First-principles data

Task: estimate the DFT (r2SCAN) result for an Y2PdAs2(10-10) slab (P63mc, #186).
Answer: surface energy γ 1.22 J/m2